Simulation summary

| Formula | Symmetry | Functional | Theoretical band gap with spin-orbit coupling [eV] |
|---|---|---|---|
| orthorhombic Sc3Ni4Sn2Si2 | Immm, no. 71 | r²SCAN | 0.00 |
| monoclinic Ag3Sn4 | C2/m, no. 12 | r²SCAN | 0.00 |
| Sb3Se2 | R-3m | r²SCAN+rVV10 | 0.00 |
| Hf3Ir3GaGe2 | P-62m | r²SCAN | 0.00 |
| tetragonal Pa3Hg | P4/mmm, no. 123 | r²SCAN | 0.00 |
| hexagonal ZrAuIn | P63mc, no. 186 | HSE06 | 0.00 |
| trigonal Ba3In2PaO9 | P-3m1, no. 164 | r²SCAN | 0.00 |
| monoclinic SbP2 | C2/m, no. 12 | r²SCAN+rVV10 | 0.00 |
| orthorhombic KH2Te | Cmcm, no. 63 | HSE06 | 0.00 |
| orthorhombic La2YSb3 | Immm, no. 71 | HSE06 | 0.00 |
| monoclinic Ba2ZrTaS6 | P21/c, no. 14 | HSE06 | 0.00 |
| Hf5MnRh4 | P4/mmm | r²SCAN | 0.00 |
| tetragonal YMg2SnN | P4/mmm, no. 123 | r²SCAN | 0.00 |
| orthorhombic SrCa6Sn3N2 | Cmmm, no. 65 | r²SCAN | 0.00 |
| rhombohedral Na4LaSc3Se8 | R-3m, no. 166 | HSE06 | 2.19 |
| tetragonal SrRh4Sn2 | P42/mnm, no. 136 | r²SCAN | 0.00 |
| ZnAm6Si2S14 | P3 | r²SCAN | 0.00 |
| orthorhombic Pd6Bi2Te | Immm, no. 71 | HSE06 | 0.00 |
| orthorhombic RhPt3In2 | Pmc21, no. 26 | r²SCAN | 0.00 |
| tetragonal Sr2BiF2 | I4/mmm, no. 139 | r²SCAN | 0.00 |
| hexagonal ScCuSn | P63mc, no. 186 | r²SCAN | 0.00 |
| YAu2Al | P63/mmc | r²SCAN | 0.00 |
| tetragonal Cr3Pd12Au | P4/mmm, no. 123 | r²SCAN | 0.00 |
| Ba3Pd7Au2 | R-3m | r²SCAN | 0.00 |